| Crystal | Space group | Functional | Result | observed |
|---|---|---|---|---|
| Fr2HgTe2 | C2/m, No. 12 | r2SCAN+rVV10 | volume 49 Å³/atom | - |
| hexagonal perovskite Ba5Nb4O15 | - | r²SCAN | distance to the next valence band 0.00 eV | - |
| YMnZn11 | C2/m, No. 12 | r²SCAN | states at the Fermi level 0.22 per eV per atom | - |
| AgInI2 | C2/m, No. 12 | r2SCAN+rVV10 | energy of formation -0.4 eV/atom | - |
| Li2PdAl | F-43m | r²SCAN | bulk modulus 73 GPa | - |
| trirutile V2WO6 | - | r2SCAN+U | bulk modulus 226 GPa | - |
| CrPTe | P213, No. 198 | r²SCAN | nearest neighbours (Cr–P) 2.48 Å; nearest neighbours (P–Te) 2.50 Å | - |
| wurtz-stannite Cu2MnSiS4 | - | r²SCAN | shear modulus 30.3 GPa; Young's modulus 80.9 GPa; Poisson ratio 0.33; density 3.82 g/cm³; hydrostatic bulk modulus 81.0 GPa; universal anisotropy index 0.20 | density = 3.74 g/cm³ (orthorhombic, calculated from X-ray cell) |
| SrLaNi2P2 | P-3m1, No. 164 | r²SCAN | band centre from the Fermi level (filled shells, P 3p) -3.28 eV | - |
| Sr2Pt4P3 | I-4m2, No. 119 | r²SCAN | field gradient Vzz (Sr) 2.09 ×10²¹ V/m²; field gradient's asymmetry (Sr) 0.63; quadrupole coupling size (Sr) 15.4 MHz; highest NQR line (Sr) 2.48 MHz | - |
| Ta2Nb6W | P-1, No. 2 | r²SCAN | resistivity times mean free path along worst axis 6.65 ×10⁻¹⁶ Ω m² | - |
| Ti3Bi2 | R-3m, No. 166 | r²SCAN | log moment slope with log volume 3.10; hydrostatic bulk modulus 78.9 GPa | - |
| Y3IrAg | Fmmm, No. 69 | r²SCAN | states at the Fermi level 0.65 per eV per atom | - |
| CaCoPtGe2 | I-4m2 | r²SCAN | plasma frequency 3.35 eV; rms Fermi velocity 4.76 ×10⁵ m/s; resistivity times mean free path 22.0 ×10⁻¹⁶ Ω m²; lowest plasma frequency 3.24 eV; highest plasma frequency 3.56 eV; resistivity times mean free path along best axis 21.1 ×10⁻¹⁶ Ω m² | - |
| Ca3PuO6 | R-3, No. 148 | r2SCAN+U | sizes of spin moments (with spin-orbit coupling, Pu) 1.96 μB; net spin moment (with spin-orbit coupling) 1.91 μB per formula unit | - |
| LiTa4O8 | Cm, No. 8 | r²SCAN | states at the Fermi level per eV per atom of its element (Ta 5d) 0.31; states at the Fermi level per eV per atom of its element (O 2p) 0.032 | - |
| ScZnGa2 | P4/mmm | r²SCAN | calculated band gap 0.0 eV | - |
| NiAl2S4 | R-3m, No. 166 | r2SCAN+rVV10 | net moment 0.0 μB/atom | - |
| Sr5PoSe4 | I4/m | r2SCAN+rVV10 | hole mass (in the ab plane) 0.81 m_e; hole mass (along c) 0.87 m_e | - |
| RbSrDyCl6 | P-31c, No. 163 | r2SCAN+rVV10 shifted to the HSE06 gap | refractive index at 589 nm (across c) 1.64; refractive index at 589 nm (along c) 1.62 | - |
| HgSiF6 (mercuric hexafluorosilicate) | R-3, No. 148 | r²SCAN | volume 12 Å³/atom | - |
| Sc6P2TeSe3 | C2/m, No. 12 | r²SCAN | absorption of a small sphere in water (400 to 700 nm) 13 μm²/μm³; absorption of a small sphere in water (700 to 1350 nm) 17 μm²/μm³ | - |
| GdCu3Mn4O12 | Im-3 | r2SCAN+U | colour CIELAB (L*) 55; colour CIELAB (a*) 3; colour CIELAB (b*) -9; colour CIELAB (C*) 9 | - |
| Ca2Au3Ga6 | P-62m, No. 189 | r²SCAN | bulk modulus 75 GPa | - |